Within DFT-r2SCAN, Ba2Cu2Cd2S5 in C2/m, monoclinic is found to have a field gradient Vzz (Ba) of 3.05 ×10²¹ V/m², a field gradient's asymmetry (Ba) of 0.64, a quadrupole coupling size (Ba) of 17.4 MHz, a highest NQR line (Ba) of 9.28 MHz, a field gradient Vzz (Cu) of 10.7 ×10²¹ V/m² and a field gradient's asymmetry (Cu) of 0.05. Within DFT-r2SCAN, Zr3Ir2PdZnGa2 in Amm2, orthorhombic (remark: metallic, and in good metals electrons carry most of the heat) is found to have a bulk over shear modulus of 2.73, a longitudinal sound speed of 4.82 km/s, a transverse sound speed of 2.39 km/s, a mean sound speed of 2.68 km/s, a Debye temperature of 310 K and a minimum lattice thermal conductivity of 0.80 W/(m K). Within r²SCAN+U+rVV10, CsRbMnBr4 in P2_1/m, monoclinic is found to have a field gradient Vzz (Cs) of 2.44 ×10²¹ V/m², a field gradient's asymmetry (Cs) of 0.84, a quadrupole coupling size (Cs) of 0.203 MHz, a highest NQR line (Cs) of 0.040 MHz, a field gradient Vzz (Rb) of -2.90 ×10²¹ V/m² and a field gradient's asymmetry (Rb) of 0.67. Within r²SCAN+rVV10, molybdenum ditelluride (MoTe2) in Cmce, orthorhombic is found to have a density of 7.39 g/cm³. When MoTe2 (P63/mmc) is measured, the density is 7780 kg/m³.